{"compound": "La2SiCl2", "space_group": "P-3m1", "method": "r²SCAN + SOC", "E_g (r2SCAN+SOC) [eV]": 0.56}
{"compound": "O₆Se₂Ti", "space_group": "R3", "method": "r²SCAN + SOC", "E_g (r2SCAN+SOC) [eV]": 2.70}
{"compound": "cubic double perovskite cesium silver antimony iodide", "method": "r²SCAN + SOC", "E_g (r2SCAN+SOC) [eV]": 0.47}
{"compound": "O₆Sn₂Th", "space_group": "C2/m", "method": "r²SCAN + SOC", "E_g (r2SCAN+SOC) [eV]": 3.40}